Simulation summary

1. otherwise H-saturated Si(001)(2×1), reaction SiH3* → SiH* + H2(g) (elimination from an adsorbed fragment; the group's H leaves with one of its own H atoms) at the two atoms of one dimer (Si-SiH3 and Si-H), A = 2.36 nm² per surface cell: transition-state theory on rev-vdW-DF2//r²SCAN+rVV10 (remark: not checked against measurements) log k (base 10, s⁻¹), 400 °C -1.2, log k (base 10, s⁻¹), 600 °C 2.1, log k (base 10, s⁻¹), 800 °C 4.2, log k (base 10, s⁻¹), 1000 °C 5.7
2. α-cristobalite SiO2(101) with 4.9 Si-H per nm², etch step (*O)3SiH + HF(g) + HF(g) → (*O)3SiF + HF(g) + H2(g) (HF replacing H, with a second HF as the proton's relay), simulation cell of 1.63 nm²: transition-state theory on rev-vdW-DF2//r²SCAN+rVV10 (remark: r2SCAN+rVV10 missed its lab check on barriers) log10(k/s⁻¹) for barrier crossing from the adsorbed state at 25 °C -9.9, log10(k/s⁻¹) for barrier crossing from the adsorbed state at 250 °C -0.7, log10(k/s⁻¹) for barrier crossing from the adsorbed state at 600 °C 4.1